DFT results

- monoclinic CuAg2TeS3Cl (Cm): PBE a-axis length 8.754 Å, unit-cell edge length b 7.500 Å, lattice constant c 5.855 Å, density 4.679 g/cm^3, average nearest-neighbor distance 2.388 Å, conventional-cell β 96.09 °
- monoclinic NbW3S7Se (Pm), +1.5% uniaxial strain along [010]: PBE+D3(BJ) (remark: doubtful) mean density of states in a window of roughly ±0.4 eV centred on EF 0.231 states/eV per atom
- tetragonal MgGaAlSe4 (I-4), at 4 GPa: r2SCAN volumetric strain -8.361 %
- orthorhombic Mn3Fe3Ga2 (Amm2): PBEsol volume per atom 11 Å^3/atom
- orthorhombic Al3P2As (Imm2): PET-OMat-S (machine-learned potential) volume per atom 22 Å^3/atom
- zinc-blende Si0.5Ge0.5 (F-43m): HSE06 theoretical electronic band gap 1.1 eV [measured: Si0.5Ge0.5 (alloy, amorphous): optical gap = 1.45 eV (film, hydrogenated a-Si,Ge:H, about 50 at.% Ge, glow discharge, Tauc plot)]
- orthorhombic Zr2TiSiO8 (Cmm2): PBEsol E_form -3.1 eV atom⁻¹
- monoclinic In3GaTe2Se2 (Cm), -1.5% uniaxial strain along [100], other dimensions held: PBE+D3(BJ) theoretical electronic band gap 0.2 eV
- MnCrAl2 (Fm-3m): LDA volume per atom 12 Å^3/atom
- tetragonal strontium aluminum niobate (P4/mmm), +0.8% biaxial strain in the (001) plane: CHGNet 0.3.0+D3(BJ) (machine-learned potential) energy relative to the unstrained structure 1.708 meV/atom, average in-plane stress (tensile positive) 2.869 GPa
- hexagonal calcium hydride chloride (P63/mmc): PBEsol min. optical phonon freq. at Γ (imag. as negative) 119.1 1/cm
- VSSe, atomically thin sheet: PBEsol net magnetic moment μ 0.3 μ_B/atom
- orthorhombic BaSrRu2O6 (Imm2), -0.8% biaxial strain in the (001) plane: PBE a-axis length 5.617 Å, unit-cell edge length b 7.933 Å, lattice constant c 5.742 Å, density 6.789 g/cm^3, average nearest-neighbor distance 2.125 Å, minimum distance from Sr to its nearest neighbors 2.553 Å
- trigonal Sn3S2Se4 (P-3m1), P-3m1 order with 17% unlike pairs: PET-OMat-S+D3(BJ) (machine-learned potential) volume per atom 25 Å^3/atom
- Be3Zn3SSe5 (P3m1): RPBE E_form -0.7 eV atom⁻¹
- orthorhombic Fe5Ni (Cmmm), at 7.5 GPa: PBEsol volume per atom 11 Å^3/atom
- ScSbSeTe2, atomically thin sheet: r2SCAN hole eff. mass (directional harmonic avg.) 0.386 mₑ
- cubic Cs2CuInI6 (Fm-3m), at 1 GPa: HSE06 theoretical electronic band gap 0.0 eV
- rhombohedral ordered AlP0.5Sb0.5 (R3m), +1% biaxial strain in the (0001) plane, other dimensions held: PBE energy relative to the unstrained structure 2.129 meV/atom, average in-plane stress (tensile positive) 1.430 GPa
- cubic Sr2PdWO6 (Fm-3m): rSCAN mean density of states in a window of roughly ±0.2 eV centred on EF 0.299 states/eV per atom
- tetragonal Ba2CaTi3O9 (P4/mmm): PBE (remark: doubtful) hole eff. mass (directional harmonic avg.) 1.199 mₑ
- Mg3HgSTe3 (Pmm2), +0.5% uniaxial strain along [100]: LAK theoretical minimum vertical band gap 1.774 eV
- NbTi3O8 (C2/m), -1.2% biaxial strain in the (100) plane: GFN1-xTB (tight binding) (remark: doubtful: the average over energy may be far from the value at the Fermi level itself, and can even change the other way) mean density of states in a window of roughly ±0.4 eV centred on EF 0.390 states/eV per atom
- orthorhombic titanium orthosilicate (Cmmm), +0.8% biaxial strain in the (010) plane: PBE min. optical phonon freq. at Γ (imag. as negative) -96.94 1/cm
- Hg2Sb2Te5 (P3m1), P3m1 order with 43% unlike pairs: LDA (remark: doubtful: it includes the strain energy of another functional's geometry) energy difference ΔE with respect to the P-3m1 arrangement having 29% dissimilar-atom pairs 25.29 meV/atom
- tetragonal Ba3Zr2SnO9 (P4/mmm): vdW-DF2 E_form -3.4 eV atom⁻¹
- MgBe3O4 (P3m1): r2SCAN incompressibility 184 GPa
- hexagonal SnMoTe4 (P-6m2): LDA min. optical phonon freq. at Γ (imag. as negative) 10.94 1/cm
- monoclinic ordered GaP0.5As0.5 (Pm): LDA minimum distance from P to its nearest neighbors 2.337 Å, maximum first-shell bond length around phosphorus 2.371 Å
- rhombohedral MgCdSn2O6 (R3), -1% biaxial strain in the (0001) plane: PBEsol hole eff. mass (directional harmonic avg.) 2.086 mₑ, energy relative to the unstrained structure 2.755 meV/atom, average in-plane stress (tensile positive) -3.429 GPa
- cubic NbCo (Pm-3m): LDA mean density of states in a window of roughly ±0.4 eV centred on EF 1.439 states/eV per atom, highest spin moment of any atom 0.678 μ_B
- orthorhombic TiVW2N2 (C2221): PBEsol mean density of states in a window of roughly ±0.4 eV centred on EF 0.441 states/eV per atom